Crystal  Symmetry  Case  Method  Remark  Result
zinc-blende GaAs  F-43m  Ga-site B complexed with an As antisite on the Ga site, charge 0, Cs symmetry, local vibrational mode: the highest of 3  PBEsol at r²SCAN's lattice  -  harmonic wavenumber (64-site cell, one k-point) 541 cm-1
reaction ZrCp2Cl2* + SiCl3* → ZrCp2Cl* + SiCl4* on Si-terminated ZrSi2(021) (axes c < a < b)  -  -  optB88-vdW//rev-vdW-DF2  this method puts whole depositions too far uphill  reaction energy (each species adsorbed separately) 1.33 eV
monoclinic HfO2  -  Hf-site Si complexed with O-site C, O site surrounded by 4 Hf atoms averaging 2.20 Å away, m_tot(q = 0) = 0 μB, m_tot(q = -1) = 1 μB  HSE06 + one-dimensional multiphonon theory  it has rearranged away from the named sites; one charge is never the lowest (negative U); a lower electronic state was found; one vibration describes it poorly; from an extrapolated curve; near or past the s-wave limit, so it only shows fast capture; such values missed their lab check badly, and real capture can be far faster  direct multiphonon capture cross-section at 300 K (electron capture at charge 0) 1.2e-14 cm²; direct multiphonon capture cross-section at 150 K (electron capture at charge 0) 1.4e-14 cm²; direct multiphonon capture cross-section at 450 K (electron capture at charge 0) 1.1e-14 cm²; direct multiphonon capture coefficient at 300 K (electron capture at charge 0) 1.1e-07 cm³/s; activation energy of the capture cross-section near 300 K (electron capture at charge 0) 0.00 eV
non-crystalline In–Ga–Zn oxide with [In]:[Ga]:[Zn] = 2:3:1  -  O atom (neighbours Ga at 1.83 Å (which has 4 O), Ga at 1.92 Å (5 O), In at 2.40 Å (6 O)), sample 4, generated by quenching, no defect introduced  r2SCAN  not checked against measurements; a learned potential made the glass  initial-state O 1s binding-energy shift (relative to its element's mean in the defect-free film) -0.22 eV
germanium and tin co-doped ZrO2, monoclinic P21/c polymorph, 6.25% and 6.25% of cation sites respectively  -  cell and ions relaxed to zero stress, single Zr28Ge2Sn2O64 SQS cell  HSE06  -  mean static permittivity (at fixed strain) 19.2; lowest principal static permittivity (at fixed strain) 16.1; middle principal static permittivity (at fixed strain) 19.4; highest principal static permittivity (at fixed strain) 22.0
AlTa2C  P63/mmc  vacancy-mediated migration of Mg, substitutional on the Al site, paired with V_Al  r2SCAN  -  magnetic moment of Mg (at the transition state) 0 μB; relaxation volume (at the transition state) 5.0 Å³; shortest Mg-Al distance (at the transition state) 2.58 Å; shortest Mg-Ta distance (at the transition state) 2.68 Å
reaction Ru(CH2CHCHCH2)(PhEt)* → Ru(PhEt)* + CH2CHCHCH2* on Ru(10-11)  -  PhEt: ethylbenzene  harmonic transition-state theory on RPBE//rev-vdW-DF2  -  log10 of the backward rate constant in s⁻¹ (300 °C, per site at unit coverages) 6.4
hydroxyl-covered hexagonal La2O3(0001) bearing 10.0 OH groups per square nanometer  -  surface O atom (bonded to 2 La, and to Zr of the adsorbate; 0.2 Å below the adsorbate-free surface's top heavy atom) beside the adsorbed product of the step O-H* + Zr(NEtMe)4 → O-Zr(NEtMe)3* + HNEtMe, adsorbed at a surface density of 0.83 × 10¹⁴ per cm²  HSE06 ΔSCF on r²SCAN+rVV10 geometries  its lab check passed, but had no case like this; one of several forms of this termination; the surface is metastable, as it has a lower form; the substrate's O line converged slowly; the product may have lower forms; a little less sure, as it converged slowly  core-level O 1s binding-energy shift (relative to the substrate's own line) 0.65 eV
ZrO2(-111) (monoclinic, clean surface)  -  surface O atom (bonded to 2 Zr, and to C of the adsorbate; 0.1 Å above the adsorbate-free surface's top heavy atom) beside intact adsorbed CoCp(CO)2, adsorbed at a surface density of 0.75 × 10¹⁴ per cm²  r²SCAN+rVV10  -  shortest bond length O-Zr 2.14 Å; longest bond length O-Zr 2.36 Å; bond length O-C (to the adsorbate) 1.34 Å
hydroxylated (101) face of α-cristobalite SiO2 with 4.9 OH nm⁻² present as single silanols  -  band of the Si-O stretch of OH bonded to Si (mixed with the bend of OH bonded to Si; motion of the slab's own bonds; the lower in wavenumber of 2 such; one mode per cell) at the reacting site before the step Ga-O-H* + HfCl4 → Ga-O-HfCl3* + HCl (earlier: GaMe3 binds at O-H and loses Me as CH4, then H2O replaces the grafted group's Me with OH, releasing CH4 (twice)), computational cell 1.6 nm² in area  rev-vdW-DF2  not checked against measurements  infrared intensity (per cell, field normal to the surface) 6.9 km/mol
amorphous InGaZnO4  -  O atom (bonded to 1 In, 1 Ga and 1 Zn; 2.62 Å from the defect) at an O vacancy holding one H (charge -1; as H on metal; the missing O was bonded to 1 In, 2 Ga and 1 Zn; nearest metals Ga at 1.5 Å, Zn at 1.7 Å, In at 2.4 Å, Ga at 2.5 Å and Ga at 2.9 Å)  LAK on r²SCAN geometries  such values missed their lab check; a learned potential made the glass; it may ionize in a larger cell; metals trap two of the electrons, and in HSE06 such forms are almost never as stable as charge +1  quadrupole coupling C_Q of ¹⁷O 5.04 MHz
the reaction Ru(C6H6)(chd)* → Ru(cyclo[CCHCHCHCHCH])(chd)* + H* on Al-terminated RuAl(100) precovered with 16.1 H per nm²  -  1.61 nm² cell, chd: 1,3-cyclohexadiene  harmonic transition-state theory on r²SCAN+rVV10//rev-vdW-DF2  the same calculation in rev-vdW-DF2 missed its lab check on clean surfaces' barriers; the barrier may be too high, as the path starts above the reactants' lowest state; any barrier to entering the layer is left out; may be too fast, as any rise to the separated fragments isn't counted  log10 of the reaction probability per collision from the gas (300 °C, if the layer doesn't block it) -4.2
the reaction SiHCl3* → SiHCl2* + Cl* on Si-terminated CoSi2(111) precovered with 6.3 CH2CHCH2 per nm²  -  1.12 nm² cell  rev-vdW-DF2  not checked against measurements; the surface itself rearranges; the layer rearranges into a higher form than its reference, and a lower one may exist; an adsorbed state may be short-lived; the search may have missed a lower arrangement of the layer  reaction energy (each species adsorbed separately) 1.48 eV
interfacial O-vacancy–2H complex at the Al2O3/GaAs(001) interface with As termination  -  located 1.8 Å into the amorphous Al2O3 film from interface 1, the upper As-terminated (001) GaAs surface  r2SCAN  one site in one model; one charge is only metastable; the passivant doesn't stay bonded at the defect; its depth differs with its charge; the same calculation in HSE06 missed its lab check  transition level above valence band of GaAs (+2/0) -1.57 eV; transition level above valence band of GaAs (+1/0) -3.49 eV
Ni cluster of 4 atoms on the Si(111) surface, each top Si site bearing a single CH3  -  lowest total energy among the structures sampled, no cluster-surface reaction  HSE06+D3(BJ)//r²SCAN+rVV10  the same calculation in r2SCAN+rVV10 missed its lab check; an atom lies within the surface; the lowest form lies wholly beneath the top layer; the flat form isn't level  binding energy per atom against isolated adatoms (positive if bound) 0.26 eV; binding energy per atom against free atoms (positive if bound) 3.46 eV; energy to split into adsorbed clusters of 2 and 2 atoms 0.88 eV
monoclinic Ga2O3  -  interstitial H atom complexed with Ga-site Ca, charge +1, spin 1/2, on the Ga site with 6 O at a mean 2.00 Å, about C1 symmetry, nucleus: Ga with 4 O at 1.80 to 1.90 Å, 1.9 Å from the atom with the most spin  r²SCAN on HSE06 geometries  the isotropic part lacks core polarization; in a test radical the isotropic part was over 25% off the all-electron value  isotropic ⁶⁹Ga hyperfine coupling a -72.9 MHz; axial ⁶⁹Ga hyperfine coupling b (A∥ = a + 2b) 1.60 MHz
a 5-layer stack of H-MoTe2 in AbA BcB CaC AbA CaC stacking  -  sites lettered from the bottom, anions in capitals  rev-vdW-DF2  not checked against measurements; sensitive to the choice of valence shells  spacing between the facing atomic planes of layers 1 and 2 (from the bottom) 3.437 Å; spacing between the facing atomic planes of layers 2 and 3 (from the bottom) 3.439 Å; spacing between the facing atomic planes of layers 3 and 4 (from the bottom) 3.442 Å; spacing between the facing atomic planes of layers 4 and 5 (from the bottom) 3.440 Å
Ge-I  -  interstitial Fe atom, at the measured lattice, charge +1, spin 3/2, about C3v symmetry, nucleus: Ge with 4 Ge at 2.44 to 2.49 Å and 1 Fe at 2.92 Å, 2.92 Å from the atom with the most spin, mean of 3 alike  r²SCAN on HSE06 geometries  -  net spin on the atom (in its Voronoi cell) -0.021 electrons
hexagonal GaN  -  interstitial F atom complexed with Ga-site In, charge -1, Cs symmetry, atom: the defect's F, with 3 Ga, 6 N and 1 In as neighbours  r2SCAN  further local modes may be missing  on-site force constant (stiffest axis, with all other atoms held) 16.1 eV/Å²; on-site force constant (middle axis, with all other atoms held) 14.9 eV/Å²; on-site force constant (softest axis, with all other atoms held) 11.3 eV/Å²
sapphire (Al2O3)  -  O-site P, charge +1, C1 symmetry, atom: the defect's P, with 1 O and 3 Al as neighbours  PBEsol at r²SCAN's lattice  -  single-atom (Einstein) wavenumber (stiffest axis, with all other atoms held) 588 cm-1
transition state of sulfur in-diffusion at the aluminum-terminated Al3Ta(110) surface  -  1.4 S atoms/nm², between the most stable surface site and the most stable site 2.15–5 Å below the surface  rev-vdW-DF2  the saddle leads to a state with a displaced host atom  largest displacement of a host atom 0.82 Å; strain energy of the host lattice 3.68 eV
beta-Si3N4  P63/m  Si-site Mg complexed with Si-site B, energetically preferred configuration in each charge state  HSE06  the supercell may bias an open shell's anisotropy; not checked against measurements  lowest principal value of the elastic dipole (positive if it expands the crystal) (charge 0) -10.5 eV; middle principal value of the elastic dipole (positive if it expands the crystal) (charge 0) 11.7 eV; highest principal value of the elastic dipole (positive if it expands the crystal) (charge 0) 19.9 eV
gaseous RuBr2(CO)3  -  name: dibromotricarbonylruthenium  G0W0@ωB97X-D3(BJ)//ωB97X-D3(BJ)  not checked against measurements  binding energy of occupied level 1 (counted from the highest, with levels of like energy grouped) 9.4 eV; binding energy of occupied level 2 (counted from the highest, with levels of like energy grouped) 9.4 eV; binding energy of occupied level 3 (counted from the highest, with levels of like energy grouped) 10.1 eV; binding energy of occupied level 4 (counted from the highest, with levels of like energy grouped) 11.2 eV; binding energy of occupied level 5 (counted from the highest, with levels of like energy grouped) 11.4 eV; binding energy of occupied level 6 (counted from the highest, with levels of like energy grouped) 11.9 eV
Si–N bond-breaking reaction between H2F3⁻ and a cluster mimicking silicon nitride (Si(NHSiH3)(NH2)2-NHSiH3) under aqueous conditions  -  with 3 extra explicit water molecules and 1 M etchant, via an associative route  PBE0-D3(BJ)/SMD//B3LYP-D4  this method missed its lab check  Gibbs energy of the third intermediate relative to the separated reactants (adduct, 25 °C) -53.3 kJ/mol; Gibbs energy of the fourth intermediate relative to the separated reactants (adduct, 25 °C) -29.5 kJ/mol; Gibbs energy of the fifth transition state relative to the separated reactants (H transfer, 25 °C) -24.3 kJ/mol; Gibbs energy of the fifth intermediate relative to the separated reactants (adduct, 25 °C) -28.1 kJ/mol; Gibbs energy of the sixth transition state relative to the separated reactants (Si-N breaks, 25 °C) -18.8 kJ/mol; Gibbs energy of the product complex relative to the separated reactants (25 °C) -70.1 kJ/mol